The reaction ZrBr3* + F* + SiBr4(g) → ZrBr4* + SiFBr3(g) at a top Zr atom (originally bonded to already come out onto the surface, 6.4 Å from its site, and has 6 F) on m-ZrO2(-111) fluorinated to 18.0 F per nm² (reconstructed surface, 1.33 nm² cell) was studied in HSE06-D3(BJ)//r²SCAN+rVV10 (remark: not checked against measurements; a state may be metastable; includes a rearrangement of the surface; the surface has many rebuilt forms, and lower ones may exist; the surface is metastable, as it has a lower form), where its ΔE_uptake of the ligand equals -0.23 eV.

Within r2SCAN, Co_i migration in WSi2 (tungsten disilicide) in I4/mmm is found to have a QTAIM (Bader) net atomic charge of Co at the saddle point of -1.27 e, a μ(Co) at the transition state of 0.5 μ_B, a V_rel (saddle point) of 20.8 Å³, a shortest Co-Si interatomic distance at the saddle point of 2.00 Å and a shortest Co-W interatomic distance at the saddle point of 2.18 Å.

Rh(acac)(cod) adsorbed on Rh(111) precovered with 0.6 acac per nm² (1.57 nm² cell, acac: acetylacetonate, cod: 1,5-cyclooctadiene) was studied in rev-vdW-DF2, where its net charge of the adsorbed species by Bader analysis equals -0.36 e, its change in surface work function after adsorption equals -0.95 eV and its highest-frequency harmonic mode of the adsorbate equals 3049 cm^-1.

the loss of O⁻ from Co(O)H2 on gas-phase electron attachment to leave neutral CoH2 was studied in B2GP-PLYP-D3(BJ)//ωB97X-D3(BJ) (remark: not checked against measurements; the double hybrid and the other functionals disagree; spin-contaminated; a species has a lower, rearranged form; the neutral has a lower form), where its thermodynamic threshold energy at 0 K equals 0.54 eV.

Within rev-vdW-DF2, a bilayer of GaSe-type In2SSe (Se-In-In-S from the bottom) on InSe in AbbA AbbA stacking (registry given bottom first, anions in caps, strained to a shared lattice constant a) (remark: not checked against measurements; sensitive to the choice of valence shells) is found to have a total energy relative to the AbbA BccB-stacked bilayer of 85.43 meV per unit cell and a spacing of the atomic planes bounding the van der Waals gap of 3.759 Å.

gaseous c-C4H6F2 (name: 1,1-difluorocyclobutane) was studied in r²SCAN-D4//ωB97X-D3(BJ), where its adiabatic ionisation energy equals 9.79 eV.

(cyclopentadienyl)tris(dimethylamido)hafnium adsorbed on a full inhibitor layer of butanoic acid (bound by nPrCOOH + NH2* → C4H7O2* + NH3; 4.3 per nm²) on amorphous Si3N4 surface with 4.3 NH2 nm⁻² and 4.3 NH nm⁻² (surface cell area 1.16 nm²) was studied in r²SCAN+rVV10 (remark: not checked against measurements; one patch of a glass that a learned potential made; the slab has a lower form), where its non-dissociative adsorption energy (negative if bound) equals -0.88 eV.

Within PBE0-D3(BJ) on r²SCAN+rVV10 geometries, the reaction Al-O + HF → Al-F + H-O of one molecule with one Al-O bond in amorphous Al2SiO5 (at one 1.7 Å bond picked for a low transition state and for a low product, with the attacked Al bonded to 4 O, and the leaving O to 2 Al at an angle of 126° to the bond) (remark: a learned potential made the glass) is found to have a calculated zone-center band gap of the bare supercell before adding the molecule of 6.47 eV.

Methoxo(methyl)bis(methylcyclopentadienyl)hafnium adsorbed on bare Cu(111) surface (surface cell area 1.48 nm²) was studied in r²SCAN+rVV10, where its non-dissociative adsorption energy (negative if bound) equals -1.19 eV.

Within DD-RSH-CAM, a nickel substitutional on germanium in alpha-germanium selenide in Pnma (remark: this method missed its lab check) is found to have a sole stable charge state of 0.00 e.

Within ωB97M-V//ωB97X-D3(BJ), gas-phase negative ion formation via e⁻ + SnH3Br → SnH3⁻ + Br (remark: not checked against measurements) is found to have a thermodynamic threshold energy at 0 K of 1.47 eV.

The complex formed by substitutional zinc and substitutional germanium in diamond cubic silicon (charge 0, spin 1, about Cs symmetry, nucleus: Si with 4 Si at 2.36 to 2.37 Å, 7.73 Å from the atom with the most spin, mean of 2 alike) was studied in PBEsol on HSE06 geometries (remark: the ground state is unsure), where its local spin population from Voronoi analysis equals 0.029 electrons.

Within scalar-relativistic r²SCAN, an isolated system of one neutral bromine atom and one neutral rubidium atom (screened-to-unscreened ratio of the internuclear potential, for the lowest state found) (remark: not checked against measurements) is found to have a Coulomb screening factor for atoms 0.7 Å apart of 0.0244, a Coulomb screening factor for atoms 0.8 Å apart of 0.0172, a Coulomb screening factor for atoms 0.9 Å apart of 0.0127, a Coulomb screening factor for atoms 1 Å apart of 0.00949, a Coulomb screening factor for atoms 1.1 Å apart of 0.00711 and a Coulomb screening factor for atoms 1.2 Å apart of 0.00532.

Within transition-state theory on r²SCAN+rVV10, bis(tert-butylimido)bis(dimethylamido)molybdenum adsorbed on a full inhibitor layer of trimethoxy(propyl)silane (bound by Si(nPr)(OMe)3 + H* → SiC5H13O2* + CH4O; 2.8 per nm²), less one molecule per cell, on amorphous SiO2 with 4.1 OH per nm² (1.45 nm² cell) (remark: not checked against measurements; one patch of a glass that a learned potential made; the slab has a lower form; with estimated vibrations) is found to have an Arrhenius E_a for molecular desorption at 250 °C of 0.87 eV, a log10 of the frequency factor for molecular desorption in s⁻¹ at 250 °C of 19.7, a base-10 logarithm of the rate constant for desorption of the intact molecule in s⁻¹ at 150 °C of 9.4, a base-10 logarithm of the rate constant for desorption of the intact molecule in s⁻¹ at 250 °C of 11.4 and a base-10 logarithm of the rate constant for desorption of the intact molecule in s⁻¹ at 350 °C of 12.7.

Within HSE06, an arsenic substitutional on beryllium in wurtzite beryllium oxide in P63mc is found to have a shortest As–O separation, defect charge +3 of 1.68 Å, a displacement of As from the lattice site in charge state +3 of 0.03 Å, a shortest As–O separation, defect charge +1 of 1.86 Å, a displacement of As from the lattice site in charge state +1 of 0.12 Å, a shortest As–O separation, defect charge 0 of 1.95 Å and a displacement of As from the lattice site in charge state 0 of 0.32 Å.

Cu substituting for Zn at an intrinsic stacking fault (ISF) on (111) in ZnTe (zinc telluride) in F-43m (charge state -1) was studied in PBEsol on r²SCAN geometries (remark: not checked against measurements), where its dopant segregation energy at the site closest to the fault plane, taken from the side of the polar fault with the lower dopant energy, negative values meaning segregation is favored equals 0.032 eV and its minimum segregation energy over sites near the planar fault, for the side of the polar fault on which the defect has the lower energy, negative if bound to the fault equals 0.013 eV.